First-principles data

Rb3TaO4 (Pmn21, no. 31) was studied in r2SCAN+rVV10, where its mass density equals 4.38 g/cm³ and its atomisation energy per atom equals 5.19 eV atom⁻¹.
Within r²SCAN, tetragonal Sr2ZnMoO6 is found to have a mass density of 5.79 g/cm³, a decomposition energy ΔEd (compound minus competing phases) of 3 meV atom⁻¹ and an atomisation energy per atom of 5.37 eV atom⁻¹.